Computed values

- amorphous SiO₂ surface with a coverage of 4.1 OH/nm², etch step (*O)3SiCl + HF(g) → (*O)2SiClF + *OH (HF breaking the Si-O back bond), Si site with initial Si-O bond lengths of 1.61, 1.63 and 1.64 Å and Si-Cl of 2.01 Å, cleavage of the 1.64 Å bond, 1.45 nm² surface cell: r2SCAN+rVV10 (remark: one patch of a glass that a learned potential made; one site of one small amorphous model; the surface is metastable, as it has a lower form) Δμ_z per cell (surface with adsorbed products − initial surface, z pointing out of the surface) 0.12 e Å
- H-covered Si(110) with one adatom bound to each topmost Si, etch step (*Si)(*SiH)2SiF + HF(g) → (*Si)(*SiH)SiF2 + *SiH2 (HF breaking the Si-Si chain bond), computational cell spanning 1.25 nm² in the surface plane: r2SCAN+rVV10 transition-state shift in the cell's outward dipole moment, referenced to the surface before the step -0.11 e Å, Hirshfeld charge on the reacting F atom at the transition state -0.17 e, Hirshfeld charge on the reacting H atom at the transition state 0.03 e, Δμ_z per cell (surface with adsorbed products − initial surface, z pointing out of the surface) -0.05 e Å